Simulation summary

Q: What does r²SCAN+rVV10 give for Sb4S3 [R-3m] (-2% biaxial strain in the (0001) plane)?
A: The energy relative to the unstrained cell is 4.641 meV/atom and the mean in-plane stress, positive in tension is -1.482 GPa.

Q: What does r²SCAN+D3(BJ) give for monoclinic Lu2Br5 [P2_1/m] (uniaxial [010] strain of -1.5%)?
A: The longest distance from Lu to its first shell of neighbours is 3.107 Å and the mean transverse strain is 0.518 %.

Q: What does HSE06 give for orthorhombic Nb3C4 [Immm]?
A: The bulk modulus is 283 GPa.

Q: What does RPA@r²SCAN give for Nb2Co3Cu [R-3m]?
A: The energy of formation is -0.02 eV/atom.